La$_6$AgIn [P-6m2, hexagonal] by GGA-PBEsol => calculated band gap 0.00 eV
Mo$_4$Te$_3$ [R-3m, rhombohedral], (0001) in-plane biaxial strain of +1.6% by GGA-PBE => density of states within about 0.2 eV of the Fermi level 0.732 states/eV per atom, energy relative to the unstrained cell 5.789 meV/atom, mean in-plane stress, positive in tension 3.088 GPa
Sr2HfNbO6 [P4/mmm, no. 123], +2.25% [001] uniaxial strain by WC => density of states within about 0.2 eV of the Fermi level 0.273 states/eV per atom
Pb$_2$LaNbO$_6$ [C2/m, monoclinic], (010) in-plane biaxial strain of +1% by GGA-PBE (remark: doubtful) => hole mass (harmonic mean over directions) 0.899 m_e